* AlHgCl$_4$ (P$\bar{1}$, triclinic): r2SCAN+rVV10 (remark: with a line 89% as strong at 155 cm⁻¹) position of the strongest Raman peak between 120 and 400 cm⁻¹ 249 1/cm
* Sb$_3$AsO$_6$ (P$\bar{1}$, triclinic), window: 120 400: r2SCAN position of the strongest Raman peak between 120 and 400 cm⁻¹ 370 1/cm, scattering efficiency S of the strongest band at Raman shifts from 120 to 400 cm⁻¹ 597.0 10⁻⁹ per cm and steradian, total Raman dS/dΩ (non-LO modes, 120–400 cm⁻¹) 997.0 10⁻⁹ per cm and steradian, area of the most intense Raman band in the 120–400 cm⁻¹ range as a percentage of the full-spectrum area 30 %, ω$_{max}$(Γ) without LO-TO splitting 816 1/cm
* cesium pentatitanate (C2/m, monoclinic), window: 120 400: r2SCAN (remark: with a line 84% as strong at 279 cm⁻¹) position of the strongest Raman peak between 120 and 400 cm⁻¹ 293 1/cm
* SiS$_4$ (I$\bar{4}$2d, tetragonal): r2SCAN (remark: with a line 82% as strong at 272 cm⁻¹) position of the strongest Raman peak between 120 and 400 cm⁻¹ 192 1/cm
* trilithium niobate (P2$_1$/m, monoclinic): r2SCAN+rVV10 (remark: with a line 90% as strong at 129 cm⁻¹) position of the strongest Raman peak between 120 and 400 cm⁻¹ 353 1/cm
* disodium dithionate (P321, trigonal), window: 120 400: r2SCAN position of the strongest Raman peak between 120 and 400 cm⁻¹ 297 1/cm, scattering efficiency S of the strongest band at Raman shifts from 120 to 400 cm⁻¹ 73.4 10⁻⁹ per cm and steradian, total Raman dS/dΩ (non-LO modes, 120–400 cm⁻¹) 134.9 10⁻⁹ per cm and steradian, area of the most intense Raman band in the 120–400 cm⁻¹ range as a percentage of the full-spectrum area 27 %, ω$_{max}$(Γ) without LO-TO splitting 1273 1/cm